MACE-MPA-0 (machine-learned potential) gives intermetallic HfTaGa (space group Fmmm) a formation energy of -0.31 eV per atom.
PBEsol gives PbB2S4 (space group I422) a formation energy of -0.50 eV per atom.
r²SCAN predicts that intermetallic HfVAl (space group P4/nmm) has a formation energy of -0.23 eV per atom.
SOGGA predicts that CsHgBiBr3Cl3 (space group P1) (remark: doubtful: it includes the strain energy of another functional's geometry) has a formation energy of -1.07 eV per atom.
LDA predicts that the indium gallium aluminum antimonide InGaAlSb3 (space group C2221) (remark: doubtful: it includes the strain energy of another functional's geometry) has a formation energy of -0.14 eV per atom.
PET-OMat-S (machine-learned potential) gives intermetallic Mo4AlPt3 (space group Amm2) a formation energy of -0.30 eV per atom.
r2SCAN+D3(BJ) predicts that ZrPb2S5Se (space group P3m1) has a formation energy of -0.72 eV per atom.
HSE06 predicts that SbAl2B2As5 (space group R3m) has a formation energy of 0.08 eV per atom.
PET-OMAD-S+D3(BJ) (machine-learned potential) predicts that In3TeS2 (space group C2/m) has a formation energy of -0.45 eV per atom.
r²SCAN gives KAgPo (space group P4/nmm) a formation energy of -0.61 eV per atom.
r²SCAN predicts that Zr4AlB7 (space group P-6m2) has a formation energy of -0.84 eV per atom.
HSE06 predicts that ordered In0.5Al0.5Ag3 (space group P-6m2) (remark: doubtful: it includes the strain energy of another functional's geometry) has a formation energy of -0.05 eV per atom.
LAK gives intermetallic MoPd2 (space group Immm) (remark: doubtful: it includes the strain energy of another functional's geometry) a formation energy of 0.07 eV per atom.
r²SCAN gives Y2SiSe (space group R-3m) a formation energy of -1.53 eV per atom.
PBEsol predicts that Nb4ZnSiC2 (space group P-6m2) has a formation energy of -0.53 eV per atom.
optB86b-vdW predicts that Po3Se2S4 (space group P1) (remark: doubtful: it includes the strain energy of another functional's geometry) has a formation energy of -0.08 eV per atom.
r²SCAN predicts that shirokshinite (K0.5Na0.5MgSi2O5F) has a formation energy of -3.08 eV per atom.
r²SCAN predicts that Rb2PdSe2 (space group Immm) (remark: doubtful: two programs disagree under PBEsol) has a formation energy of -1.05 eV per atom.
AM05 predicts that the aluminum vanadium chloride AlVCl6 (space group R-3) (remark: doubtful: it includes the strain energy of another functional's geometry) has a formation energy of -1.18 eV per atom.
MACE-MPA-0 (machine-learned potential) predicts that CaMg2Sb2O8 (space group P-3) has a formation energy of -2.12 eV per atom.
r2SCAN+rVV10 gives the hafnium manganese phosphide Hf3MnP4 (space group P3m1) a formation energy of -1.15 eV per atom.
rVV10 gives the cobalt nickel germanide Co2NiGe3 (space group C2/m) (remark: doubtful: it includes the strain energy of another functional's geometry) a formation energy of 0.05 eV per atom.
rVV10 gives NbWSe2Te2 (space group P3m1) a formation energy of -0.37 eV per atom.
PBEsol gives intermetallic Nb6Mn4CoPd (space group I4/mmm) a formation energy of -0.09 eV per atom.
HSE06 predicts that Si2Ge3C (space group Cm) has a formation energy of 0.24 eV per atom.
HSE06 gives Cu3Ni (space group Fm-3m) (remark: doubtful: it includes the strain energy of another functional's geometry) a formation energy of 0.09 eV per atom.
MS-B86bl predicts that the lanthanum platinum nickel nitride La2PtNiN (space group P4/mmm) has a formation energy of -0.85 eV per atom.
LDA gives mercury gallium selenide (space group P-42m) a formation energy of -0.46 eV per atom.
HSE06 predicts that intermetallic RhNi7 (space group Fm-3m) has a formation energy of -0.14 eV per atom.
MS1 predicts that ScAu5 (space group F-43m) has a formation energy of -0.39 eV per atom.
MS0 gives In2Ga5AlN8 (space group P3m1) a formation energy of -0.44 eV per atom.
LAK gives the lanthanum scandium copper silicide LaScCuSi2 (space group I-4m2) (remark: doubtful: it includes the strain energy of another functional's geometry) a formation energy of -0.59 eV per atom.